compound & case & theory & work function [eV] \\
\hline
NbRh2Al3 & (110) film, about 8 Å thick (on the ordered crystal's own axes) & AM05 & 4.28 \\
YIr$_{4}$Ga$_{6}$ & (001)-cut slab, thickness ≈ 9 Å, indices referred to the ordered cell, Ge substituted for the outermost Ga & GGA-PBEsol & 4.95 \\